Simulation summary

| Compound | Space group | Case | Method | Remark | Surface energy [J/m^2] |
|---|---|---|---|---|---|
| K3OBr | P4/mbm | (100) surface, 10.9 Å film | PBEsol | - | 0.26 |
| Ni8PtCo4(100) surface | C2/m | t_film = 11.7 Å | EAM (force field) | - | 2.30 |
| In2AuNiPd(11-20) surface | P3m1 | t_film = 4.4 Å | HISS | doubtful: it includes the strain energy of another functional's geometry | 0.97 |
| BeK4P2(11-20) surface | R-3m | t_film = 11.0 Å | r2SCAN | - | 0.35 |
| CuNi(100) surface | Pnma | t_film = 10.5 Å | MEAM (force field) | - | 1.58 |
| bismuth orthotantalate (BiTaO4) | Cm | (010)-oriented surface, t_film = 5.9 Å | PET-OMAD-S (machine-learned potential) | - | 0.51 |
| SnAuCu(110) surface | F-43m | t_film = 4.3 Å | HSE06 | doubtful: it includes the strain energy of another functional's geometry | 0.79 |
| GaPtBa(001) surface | P213 | t_film = 10.2 Å | r2SCAN | - | 0.79 |
| Rh2CoCu2Al5 | Amm2 | (010) surface, 4.2 Å film | r2SCAN | doubtful | 1.69 |
| Pb2SSe | I41/amd | (101) surface, 10.7 Å film | PBEsol | - | 0.32 |
| SnIn2ZnSr(100) surface | I4mm | t_film = 4.7 Å | r2SCAN+D3(BJ) | - | 0.73 |
| Ni4PdFe(100) surface | C2/m | t_film = 15.1 Å | r2SCAN | - | 2.38 |
| V4N3(100) surface | I4/mmm | t_film = 8.1 Å | HSE06 | doubtful: it includes the strain energy of another functional's geometry | 1.38 |
| ZnFeTi4(101) surface | P4/mmm | t_film = 11.3 Å | PBEsol | - | 2.33 |
| Sr2Ba2P2O(100) surface | I4/mmm | t_film = 4.8 Å | sX-LDA | doubtful: it includes the strain energy of another functional's geometry | 0.65 |
| BeCd3S4 | I-42m | (100) surface, 5.6 Å film | HSE06 | - | 1.10 |
| Ga2Ag3Sr(110) surface | C2/m | t_film = 8.2 Å | PBEsol | - | 0.97 |
| Pd2CaPAs(100) surface | I4mm | t_film = 6.3 Å | HSE06 | doubtful: it includes the strain energy of another functional's geometry | 0.93 |
| ZrAl2Si | I4/mmm | (100) surface, 9.6 Å film | r2SCAN+rVV10 | doubtful: it includes the strain energy of another functional's geometry | 1.84 |
| Ga2Sr2Ge(010) surface | C2/m | t_film = 8.4 Å | vdW-DF-cx | doubtful: it includes the strain energy of another functional's geometry | 0.91 |
| ScNbO4 | C2/m | (110) surface, 7.4 Å film | HISS+SOC | doubtful: it includes the strain energy of another functional's geometry | 0.77 |
| SnCdTlKTe4(010) surface | I222 | t_film = 16.8 Å | PBEsol | - | 0.19 |
| SrHN | Cmcm | (100) surface, 12.9 Å film | MACE-MPA-0 (machine-learned potential) | - | 0.19 |
| Rh3MgCa2(10-10) surface | P63/mmc | t_film = 14.2 Å | HSE06 | doubtful: it includes the strain energy of another functional's geometry | 1.18 |
| β-chromium heminitride(10-10) surface | P-31m | t_film = 16.3 Å | r2SCAN | - | 2.60 |
| ZnBa2(101) surface | I4/mcm | t_film = 11.0 Å | SevenNet-l3i5 (machine-learned potential) | - | 0.19 |
| KPbF2Br | Cmcm | (100) surface, 11.9 Å film | vdW-DF-cx | doubtful: it includes the strain energy of another functional's geometry | 0.50 |
| Ga2InSb3(010) surface | Cmc21 | t_film = 11.4 Å | PBEsol | - | 0.42 |
| dimagnesium silicide (Mg2Si) | Fm-3m | (111)-oriented surface, t_film = 7.3 Å | r2SCAN | - | 0.68 |
| Hf2S | P63/mmc | (11-20) surface, 8.4 Å film | BEEF-vdW | doubtful: it includes the strain energy of another functional's geometry | 1.92 |
| Ag2Pt7(0001) surface | P-31m | t_film = 6.9 Å | EAM (force field) | - | 2.55 |
| ScZrCu4Ga2 | P-6m2 | (11-20) surface, 4.2 Å film | r2SCAN | - | 1.63 |